{"formula": "Ti5Ru4Al", "sg": "P4/mmm", "case": "(110) surface, 8.7 Å film", "xc": "r2SCAN", "mean distance to the nearest neighbour [Å]": 2.570, "distance between the film's outermost nuclei [Å]": 6.848, "shortest distance between two atoms [Å]": 2.450}
{"formula": "CaMgGa2Al (100) surface", "sg": "I-4m2", "case": "film 4.2 angstroms in thickness", "xc": "r2SCAN", "mean distance to the nearest neighbour [Å]": 2.678, "distance between the film's outermost nuclei [Å]": 3.414, "shortest distance between two atoms [Å]": 2.524}
{"formula": "Ni3P (001) surface", "sg": "Cmcm", "case": "film 16.4 angstroms in thickness", "xc": "r2SCAN", "mean distance to the nearest neighbour [Å]": 2.215, "distance between the film's outermost nuclei [Å]": 15.31, "shortest distance between two atoms [Å]": 2.156}
{"formula": "YClBr2", "sg": "C2/m", "case": "sheet, 2 layers", "xc": "r2SCAN+D3(BJ)", "mean distance to the nearest neighbour [Å]": 2.720, "height between the outermost atoms [Å]": 9.559, "mean spacing of the layers [Å]": 6.365}
{"formula": "Pd2B (010) surface", "sg": "Pnnm", "case": "film 10.2 angstroms in thickness", "xc": "r2SCAN", "mean distance to the nearest neighbour [Å]": 2.087, "distance between the film's outermost nuclei [Å]": 8.907, "shortest distance between two atoms [Å]": 2.054}
{"formula": "Pd3Ag4 (100) surface", "sg": "Immm", "case": "film 7.0 angstroms in thickness", "xc": "r2SCAN", "mean distance to the nearest neighbour [Å]": 2.762, "distance between the film's outermost nuclei [Å]": 5.658, "shortest distance between two atoms [Å]": 2.688}
{"formula": "La2Sb (100) surface", "sg": "I4/mmm", "case": "film 4.6 angstroms in thickness", "xc": "r2SCAN", "mean distance to the nearest neighbour [Å]": 3.228, "distance between the film's outermost nuclei [Å]": 3.379, "shortest distance between two atoms [Å]": 3.187}
{"formula": "LaIn6 (100) surface", "sg": "P4/nbm", "case": "film 9.8 angstroms in thickness", "xc": "r2SCAN", "mean distance to the nearest neighbour [Å]": 2.951, "distance between the film's outermost nuclei [Å]": 8.443, "shortest distance between two atoms [Å]": 2.782}